Formula & Symmetry & Functional & Result \\
\hline
Bi2CoTiO6 & Pm & r2SCAN+U & energy separation to the next valence band of the same spin 0.38 eV \\
CuAuTe2Se2 & P2/c & r2SCAN meta-GGA & 5p orbital population per Te atom (occupied states) 4.1; normalized first moment of the occupied Te 5p projected density of states about EF -3.26 eV; 4p orbital population per Se atom (occupied states) 4.4; normalized first moment of the occupied Se 4p projected density of states about EF -3.62 eV \\
Pb3SnBr8 & R-3m & r2SCAN+rVV10 & average volume per atom 35 A^3/atom \\
Ag5SbS4Br2 & Amm2 & r2SCAN meta-GGA & average volume per atom 24 A^3/atom \\